Relaxed structures from a DFT study of interstitial Ag at the Lomer edge dislocation in Si (Fd-3m)

They can include metastable forms and reference structures, such as a clean host or a free molecule. Learned potentials proposed many of the starting structures, and made any amorphous part.

The defect in the dipole's cell (AgSi560, net moment 1 μB), relaxed in r2SCAN:
561
Lattice="19.118 -19.3038 -1.9265 19.1181 19.3038 1.9234 0 0 15.3992" pbc="T T T"
Si 19.205 -17.248 -0.001
Si 21.22 -15.866 -0.002
Si 17.402 -15.832 0.001
Si 15.892 -11.682 -0.002
Si 19.629 -11.739 -0.002
Si 23.47 -11.734 -0.003
Si 12.124 -11.557 -0.002
Si 25.45 -10.37 -0.002
Si 10.192 -10.293 -0.002
Si 14.048 -10.294 -0.002
Si 17.782 -10.32 -0.002
Si 21.552 -10.346 -0.003
Si 8.273 -6.474 -0.001
Si 12.114 -6.473 -0.002
Si 15.825 -6.31 -0.002
Si 19.529 -6.196 -0.003
Si 23.391 -6.172 -0.004
Si 27.342 -6.054 -0.005
Si 31.28 -6.055 -0.004
Si 10.193 -5.239 -0.002
Si 6.49 -5.024 -0.001
Si 13.897 -5.024 -0.002
Si 17.577 -4.816 -0.003
Si 21.392 -4.807 -0.003
Si 25.282 -4.747 -0.008
Si 33.34 -4.749 -0.008
Si 29.312 -4.611 -0.007
Si 9.004 -1.246 -0.002
Si 11.385 -1.246 -0.001
Si 5.416 -0.767 -0.001
Si 14.973 -0.765 -0.003
Si 1.551 -0.71 -0.001
Si 18.838 -0.71 -0.002
Si 22.688 -0.674 -0.004
Si 35.932 -0.67 -0.005
Si 26.572 -0.522 -0.006
Si 32.041 -0.518 -0.007
Ag 29.298 -1.064 0.36
Si 18.853 -18.593 1.923
Si 17.585 -14.48 1.926
Si 21.397 -14.496 1.923
Si 19.536 -13.104 1.924
Si 23.398 -13.136 1.922
Si 15.827 -12.993 1.923
Si 10.193 -9.013 1.923
Si 14.049 -9.01 1.923
Si 17.782 -8.985 1.923
Si 21.551 -8.956 1.922
Si 25.447 -8.937 1.924
Si 29.311 -8.929 1.923
Si 8.261 -7.748 1.924
Si 12.125 -7.748 1.923
Si 15.892 -7.623 1.923
Si 19.626 -7.563 1.922
Si 23.469 -7.571 1.923
Si 27.374 -7.489 1.924
Si 10.194 -3.994 1.923
Si 6.585 -3.724 1.924
Si 13.805 -3.723 1.923
Si 17.385 -3.46 1.922
Si 21.204 -3.438 1.922
Si 25.127 -3.358 1.918
Si 33.495 -3.359 1.918
Si 29.309 -3.159 1.92
Si 8.506 -2.479 1.923
Si 11.882 -2.479 1.924
Si 4.989 -2.099 1.924
Si 15.4 -2.098 1.922
Si 19.193 -2.053 1.924
Si 23.041 -2.021 1.918
Si 35.584 -2.019 1.919
Si 26.997 -1.891 1.931
Si 31.624 -1.891 1.928
Si 7.941 1.894 1.924
Si 12.447 1.894 1.924
Si 3.942 2.021 1.924
Si 16.443 2.023 1.923
Si 20.296 2.056 1.924
Si 24.075 2.116 1.932
Si 34.539 2.114 1.931
Si 27.617 2.485 1.946
Si 30.998 2.485 1.946
Si 10.194 3.11 1.924
Si 6.047 3.342 1.924
Si 14.34 3.343 1.924
Si 18.283 3.438 1.924
Si 22.097 3.472 1.927
Si 25.688 3.723 1.923
Si 32.927 3.723 1.922
Si 29.308 3.997 1.926
Si 8.258 7.482 1.924
Si 12.129 7.482 1.924
Si 16.034 7.569 1.924
Si 19.873 7.565 1.924
Si 23.61 7.622 1.922
Si 27.378 7.746 1.922
Si 10.194 8.925 1.924
Si 14.055 8.933 1.924
Si 17.951 8.958 1.924
Si 21.72 8.983 1.922
Si 25.453 9.009 1.922
Si 23.681 12.992 1.922
Si 16.114 13.131 1.922
Si 19.977 13.107 1.923
Si 18.114 14.496 1.923
Si 21.929 14.487 1.923
Si 19.201 -17.249 3.848
Si 21.218 -15.867 3.847
Si 17.394 -15.839 3.849
Si 15.892 -11.681 3.848
Si 19.63 -11.738 3.848
Si 23.469 -11.734 3.848
Si 12.125 -11.556 3.849
Si 25.449 -10.371 3.849
Si 10.192 -10.293 3.848
Si 14.049 -10.294 3.848
Si 17.782 -10.32 3.848
Si 21.553 -10.345 3.848
Si 8.273 -6.474 3.849
Si 12.114 -6.473 3.848
Si 15.825 -6.311 3.848
Si 19.528 -6.196 3.847
Si 23.392 -6.17 3.848
Si 27.342 -6.042 3.849
Si 10.193 -5.239 3.848
Si 6.49 -5.024 3.849
Si 13.897 -5.024 3.848
Si 17.577 -4.816 3.847
Si 21.391 -4.806 3.848
Si 25.284 -4.744 3.85
Si 9.004 -1.246 3.848
Si 11.385 -1.246 3.849
Si 5.413 -0.766 3.849
Si 14.976 -0.765 3.848
Si 1.544 -0.71 3.85
Si 18.844 -0.71 3.848
Si 22.713 -0.671 3.847
Si 35.909 -0.667 3.847
Si 7.547 0.544 3.849
Si 12.841 0.545 3.848
Si 3.607 0.668 3.849
Si 16.781 0.671 3.848
Si 20.652 0.712 3.847
Si 24.509 0.776 3.85
Si 34.108 0.773 3.849
Si 10.194 4.572 3.849
Si 6.171 4.74 3.849
Si 14.215 4.741 3.849
Si 18.105 4.808 3.849
Si 25.602 5.024 3.849
Si 33.016 5.024 3.848
Si 8.233 6.035 3.849
Si 12.154 6.036 3.849
Si 16.106 6.169 3.85
Si 23.673 6.31 3.848
Si 27.386 6.473 3.848
Si 31.233 6.473 3.847
Si 17.953 10.348 3.849
Si 21.722 10.319 3.847
Si 25.455 10.292 3.847
Si 16.035 11.733 3.849
Si 19.877 11.74 3.848
Si 23.612 11.68 3.847
Si 22.122 15.842 3.848
Si 18.302 15.865 3.848
Si 20.315 17.251 3.848
Si 31.28 -6.042 3.85
Si 33.34 -4.744 3.85
Si 29.312 -4.586 3.881
Si 26.64 -0.544 3.856
Si 31.975 -0.542 3.855
Si 28.116 1.23 3.852
Si 30.499 1.231 3.853
Si 21.915 4.823 3.852
Si 29.309 5.243 3.851
Si 19.966 6.201 3.85
Si 14.058 10.367 3.851
Si 12.131 11.814 3.852
Si 18.851 -18.593 5.772
Si 17.582 -14.483 5.772
Si 21.396 -14.496 5.772
Si 19.533 -13.106 5.772
Si 23.397 -13.136 5.772
Si 15.825 -12.995 5.772
Si 10.193 -9.013 5.773
Si 14.049 -9.01 5.773
Si 17.782 -8.984 5.773
Si 21.551 -8.955 5.772
Si 25.448 -8.935 5.773
Si 29.311 -8.926 5.773
Si 8.261 -7.748 5.774
Si 12.124 -7.748 5.773
Si 15.893 -7.623 5.773
Si 19.626 -7.563 5.772
Si 23.469 -7.57 5.773
Si 27.374 -7.484 5.775
Si 10.194 -3.994 5.773
Si 6.583 -3.723 5.774
Si 13.805 -3.722 5.773
Si 17.388 -3.46 5.772
Si 21.211 -3.436 5.772
Si 25.156 -3.343 5.772
Si 33.465 -3.343 5.773
Si 29.309 -3.102 5.785
Si 8.505 -2.479 5.773
Si 11.883 -2.479 5.774
Si 4.987 -2.1 5.774
Si 15.402 -2.098 5.772
Si 19.197 -2.053 5.773
Si 23.053 -2.022 5.772
Si 35.571 -2.021 5.772
Si 27.05 -1.897 5.774
Si 31.57 -1.896 5.775
Si 7.94 1.894 5.774
Si 12.448 1.894 5.774
Si 3.94 2.021 5.774
Si 16.445 2.023 5.773
Si 20.3 2.055 5.772
Si 24.089 2.104 5.776
Si 34.527 2.103 5.774
Si 27.618 2.475 5.771
Si 30.999 2.475 5.772
Si 10.194 3.11 5.774
Si 6.046 3.342 5.774
Si 14.341 3.343 5.774
Si 18.286 3.437 5.773
Si 22.106 3.465 5.775
Si 25.694 3.718 5.771
Si 32.923 3.719 5.771
Si 29.309 3.988 5.77
Si 8.258 7.482 5.775
Si 12.129 7.482 5.775
Si 16.034 7.569 5.775
Si 19.872 7.567 5.774
Si 23.609 7.623 5.773
Si 27.377 7.747 5.773
Si 10.194 8.926 5.775
Si 14.056 8.932 5.776
Si 17.95 8.959 5.774
Si 21.719 8.984 5.773
Si 25.453 9.009 5.773
Si 23.681 12.992 5.772
Si 16.113 13.134 5.775
Si 19.977 13.107 5.773
Si 18.114 14.496 5.774
Si 21.929 14.486 5.773
Si 19.201 -17.249 7.697
Si 21.217 -15.867 7.696
Si 17.394 -15.84 7.696
Si 15.892 -11.682 7.697
Si 19.63 -11.738 7.696
Si 23.47 -11.734 7.697
Si 12.124 -11.558 7.696
Si 25.45 -10.37 7.698
Si 10.192 -10.294 7.698
Si 14.048 -10.295 7.697
Si 17.782 -10.321 7.697
Si 21.553 -10.345 7.696
Si 8.273 -6.473 7.698
Si 12.114 -6.473 7.698
Si 15.825 -6.31 7.698
Si 19.529 -6.195 7.697
Si 23.394 -6.168 7.697
Si 27.348 -6.036 7.699
Si 31.273 -6.036 7.699
Si 10.193 -5.239 7.698
Si 6.49 -5.024 7.698
Si 13.897 -5.024 7.698
Si 17.577 -4.816 7.697
Si 21.393 -4.806 7.697
Si 25.286 -4.741 7.697
Si 33.336 -4.741 7.697
Si 29.311 -4.574 7.704
Si 9.004 -1.246 7.698
Si 11.385 -1.245 7.698
Si 5.412 -0.767 7.699
Si 14.977 -0.765 7.697
Si 1.542 -0.71 7.699
Si 18.845 -0.71 7.698
Si 22.715 -0.67 7.697
Si 35.906 -0.667 7.696
Si 26.655 -0.546 7.699
Si 31.964 -0.544 7.699
Si 7.546 0.544 7.698
Si 12.842 0.544 7.698
Si 3.605 0.667 7.699
Si 16.782 0.671 7.698
Si 20.653 0.712 7.697
Si 24.518 0.768 7.698
Si 34.1 0.767 7.696
Si 28.117 1.239 7.694
Si 30.5 1.24 7.694
Si 10.194 4.571 7.699
Si 6.171 4.74 7.699
Si 14.215 4.741 7.699
Si 18.107 4.807 7.698
Si 21.917 4.821 7.698
Si 25.604 5.021 7.696
Si 33.014 5.022 7.696
Si 29.309 5.235 7.695
Si 8.233 6.035 7.699
Si 12.155 6.036 7.699
Si 16.107 6.168 7.699
Si 19.967 6.2 7.698
Si 23.675 6.308 7.696
Si 27.388 6.469 7.696
Si 31.231 6.47 7.695
Si 17.952 10.349 7.699
Si 21.722 10.32 7.697
Si 25.455 10.293 7.697
Si 14.056 10.368 7.701
Si 16.035 11.734 7.7
Si 19.877 11.741 7.698
Si 23.611 11.68 7.697
Si 12.132 11.819 7.702
Si 22.118 15.843 7.698
Si 18.293 15.867 7.698
Si 20.31 17.25 7.697
Si 18.853 -18.593 9.621
Si 17.585 -14.481 9.618
Si 21.397 -14.496 9.621
Si 19.535 -13.104 9.62
Si 23.397 -13.137 9.621
Si 15.825 -12.994 9.622
Si 10.193 -9.013 9.622
Si 14.048 -9.011 9.622
Si 17.782 -8.985 9.622
Si 21.551 -8.955 9.621
Si 25.449 -8.934 9.623
Si 29.311 -8.925 9.623
Si 8.261 -7.749 9.623
Si 12.124 -7.748 9.622
Si 15.892 -7.624 9.622
Si 19.626 -7.563 9.622
Si 23.469 -7.57 9.622
Si 27.375 -7.481 9.624
Si 10.194 -3.994 9.623
Si 6.583 -3.723 9.623
Si 13.805 -3.722 9.623
Si 17.388 -3.46 9.622
Si 21.212 -3.436 9.622
Si 25.157 -3.343 9.622
Si 33.464 -3.343 9.622
Si 29.309 -3.107 9.627
Si 8.505 -2.478 9.623
Si 11.883 -2.479 9.623
Si 4.987 -2.099 9.624
Si 15.402 -2.098 9.622
Si 19.197 -2.053 9.622
Si 23.053 -2.022 9.622
Si 35.57 -2.021 9.621
Si 27.052 -1.897 9.623
Si 31.568 -1.897 9.622
Si 7.94 1.894 9.623
Si 12.448 1.894 9.623
Si 3.94 2.021 9.623
Si 16.445 2.023 9.622
Si 20.3 2.055 9.622
Si 24.09 2.103 9.62
Si 34.526 2.102 9.619
Si 27.618 2.477 9.615
Si 30.999 2.477 9.616
Si 10.195 3.109 9.623
Si 6.045 3.342 9.623
Si 14.341 3.343 9.623
Si 18.286 3.437 9.622
Si 22.106 3.464 9.62
Si 25.694 3.719 9.621
Si 32.923 3.719 9.621
Si 29.309 3.989 9.621
Si 8.258 7.483 9.624
Si 12.129 7.483 9.624
Si 16.034 7.569 9.624
Si 19.872 7.567 9.621
Si 23.61 7.622 9.621
Si 27.378 7.746 9.62
Si 10.194 8.928 9.624
Si 14.056 8.933 9.625
Si 17.95 8.958 9.623
Si 21.72 8.983 9.622
Si 25.453 9.008 9.621
Si 23.68 12.993 9.622
Si 16.11 13.136 9.624
Si 19.975 13.108 9.623
Si 18.111 14.497 9.623
Si 21.927 14.487 9.623
Si 19.205 -17.248 11.545
Si 21.22 -15.866 11.546
Si 17.402 -15.832 11.543
Si 15.892 -11.681 11.547
Si 19.629 -11.739 11.546
Si 23.469 -11.735 11.546
Si 12.124 -11.557 11.547
Si 25.449 -10.372 11.545
Si 10.192 -10.293 11.548
Si 14.048 -10.295 11.547
Si 17.782 -10.32 11.547
Si 21.552 -10.346 11.546
Si 8.273 -6.474 11.548
Si 12.114 -6.473 11.547
Si 15.825 -6.311 11.547
Si 19.529 -6.196 11.546
Si 23.394 -6.168 11.547
Si 31.274 -6.035 11.55
Si 10.193 -5.239 11.548
Si 6.49 -5.024 11.548
Si 13.897 -5.024 11.547
Si 17.577 -4.816 11.547
Si 21.392 -4.806 11.547
Si 25.285 -4.742 11.545
Si 33.337 -4.742 11.545
Si 9.004 -1.246 11.547
Si 11.385 -1.245 11.548
Si 5.413 -0.766 11.548
Si 14.976 -0.765 11.547
Si 1.543 -0.71 11.548
Si 18.844 -0.71 11.547
Si 22.712 -0.67 11.547
Si 35.908 -0.667 11.545
Si 26.643 -0.546 11.544
Si 31.972 -0.545 11.543
Si 7.547 0.544 11.548
Si 12.842 0.544 11.548
Si 3.606 0.668 11.548
Si 16.781 0.671 11.547
Si 20.651 0.713 11.546
Si 24.512 0.774 11.545
Si 34.106 0.771 11.544
Si 28.117 1.229 11.53
Si 30.498 1.23 11.531
Si 10.194 4.571 11.548
Si 6.171 4.74 11.548
Si 14.215 4.74 11.548
Si 18.106 4.807 11.546
Si 21.915 4.823 11.542
Si 25.603 5.022 11.545
Si 33.015 5.022 11.545
Si 29.309 5.241 11.541
Si 8.233 6.035 11.548
Si 12.154 6.036 11.548
Si 16.107 6.167 11.547
Si 19.966 6.201 11.545
Si 23.674 6.309 11.546
Si 27.386 6.472 11.546
Si 31.232 6.472 11.545
Si 17.952 10.348 11.548
Si 21.722 10.319 11.547
Si 25.455 10.292 11.546
Si 14.055 10.369 11.549
Si 16.035 11.734 11.548
Si 19.877 11.74 11.547
Si 23.611 11.68 11.546
Si 22.118 15.843 11.547
Si 18.293 15.867 11.548
Si 20.309 17.25 11.547
Si 27.348 -6.034 11.55
Si 29.312 -4.567 11.553
Si 12.13 11.822 11.55
Si 27.62 2.483 13.437
Si 30.995 2.482 13.439
Si 18.865 -18.59 13.472
Si 17.584 -14.481 13.472
Si 21.397 -14.496 13.472
Si 19.535 -13.104 13.472
Si 23.397 -13.136 13.471
Si 15.825 -12.995 13.472
Si 10.193 -9.013 13.473
Si 14.049 -9.01 13.472
Si 17.782 -8.985 13.472
Si 21.55 -8.957 13.471
Si 25.446 -8.938 13.47
Si 29.311 -8.929 13.471
Si 8.261 -7.748 13.473
Si 12.125 -7.748 13.472
Si 15.892 -7.623 13.472
Si 19.626 -7.563 13.471
Si 23.468 -7.572 13.47
Si 27.373 -7.491 13.468
Si 10.194 -3.994 13.473
Si 6.584 -3.723 13.473
Si 13.805 -3.723 13.472
Si 17.386 -3.46 13.472
Si 21.207 -3.437 13.471
Si 25.143 -3.346 13.471
Si 33.479 -3.346 13.471
Si 29.309 -3.094 13.501
Si 8.506 -2.479 13.472
Si 11.883 -2.479 13.473
Si 4.989 -2.099 13.474
Si 15.4 -2.098 13.472
Si 19.194 -2.053 13.471
Si 23.046 -2.022 13.473
Si 35.578 -2.02 13.471
Si 27.025 -1.886 13.474
Si 31.596 -1.885 13.474
Si 7.941 1.894 13.473
Si 12.447 1.894 13.472
Si 3.942 2.021 13.473
Si 16.443 2.023 13.472
Si 20.296 2.057 13.47
Si 24.074 2.115 13.462
Si 34.539 2.114 13.46
Si 10.194 3.11 13.473
Si 6.047 3.342 13.473
Si 14.34 3.343 13.473
Si 18.284 3.438 13.471
Si 22.097 3.472 13.467
Si 25.69 3.72 13.471
Si 32.925 3.72 13.471
Si 29.308 3.998 13.468
Si 8.258 7.482 13.472
Si 12.129 7.482 13.472
Si 16.034 7.568 13.472
Si 19.873 7.565 13.471
Si 23.609 7.622 13.471
Si 27.378 7.746 13.471
Si 10.194 8.925 13.472
Si 14.056 8.931 13.471
Si 17.951 8.957 13.472
Si 21.72 8.983 13.472
Si 25.453 9.008 13.472
Si 23.681 12.992 13.471
Si 16.111 13.136 13.473
Si 19.976 13.107 13.472
Si 18.113 14.496 13.472
Si 21.928 14.486 13.472
Si 7.549 0.544 15.398
Si 12.84 0.545 15.398
Si 3.611 0.668 15.398
Si 16.777 0.671 15.397
Si 20.64 0.716 15.396
Si 24.455 0.803 15.396
Si 34.16 0.798 15.395
Si 28.07 1.284 15.394
Si 30.54 1.283 15.395
Si 10.194 4.571 15.398
Si 6.171 4.74 15.398
Si 14.215 4.74 15.398
Si 18.106 4.807 15.397
Si 21.916 4.821 15.397
Si 25.605 5.022 15.396
Si 33.013 5.022 15.396
Si 29.309 5.238 15.397
Si 8.233 6.035 15.398
Si 12.154 6.036 15.398
Si 16.106 6.168 15.398
Si 19.967 6.2 15.397
Si 23.675 6.308 15.396
Si 27.387 6.471 15.396
Si 31.231 6.472 15.396
Si 17.954 10.347 15.397
Si 21.722 10.319 15.396
Si 25.455 10.293 15.396
Si 14.058 10.365 15.396
Si 16.036 11.732 15.396
Si 19.877 11.74 15.397
Si 23.611 11.68 15.396
Si 12.133 11.813 15.394
Si 22.121 15.842 15.397
Si 18.298 15.866 15.397
Si 20.313 17.251 15.396
